First-principles data

Ti4AuInC2 in P-6m2, (11-20) surface, 7.7 Å film
functional: HSE06
remark: doubtful: it includes the strain energy of another functional's geometry
γ_surf: 2.2 J/m²

In4PAs3 in Cm, (010) surface, 10.7 Å film
functional: SevenNet-0 (machine-learned potential)
γ_surf: 0.4 J/m²

B4 Fe1 Hf1(110) surface in Cmmm, 11.1 Å film
functional: r2SCAN
γ_surf: 3.4 J/m²

Cu1 Rh3(100) surface in I4/mmm, 5.6 Å film
functional: HSE03
remark: doubtful: it includes the strain energy of another functional's geometry
γ_surf: 2.2 J/m²

Ni5 Ta1(100) surface in C2/m, 7.6 Å film
functional: optB88-vdW
remark: doubtful: it includes the strain energy of another functional's geometry
γ_surf: 2.8 J/m²

As1 Te2(10-11) surface in P-3m1, 15.0 Å film
functional: HISS
remark: doubtful: it includes the strain energy of another functional's geometry
γ_surf: 0.2 J/m²

Fe1 Rh2 Ti3(110) surface in P4/mmm, 4.1 Å film
functional: LDA
remark: doubtful: it includes the strain energy of another functional's geometry
γ_surf: 2.3 J/m²

Te1 Zn1(11-20) surface in P6422, 7.1 Å film
functional: r2SCAN
γ_surf: 0.4 J/m²
expt.: Te1 Zn1 (F-43m): surface energy 0.56 J/m² ((110) face, fracture energy, fracture experiments)